First-principles data

1. LaSc3O6 (R3): r2SCAN-L (remark: doubtful: the cell isn't fully relaxed) reciprocal of the direction-averaged inverse hole effective mass 2.307 m_e, energy relative to the composition-weighted average of La2O3 and Sc2O3 in their R-3c forms -0.841 meV/atom
2. Ba2Ca2Sn2As3P (Cm): r2SCAN reciprocal of the direction-averaged inverse hole effective mass 0.326 m_e, energy relative to the composition-weighted average of BaCaSnAs2 and BaCaSnP2 in their Cmc21 forms 6.709 meV/atom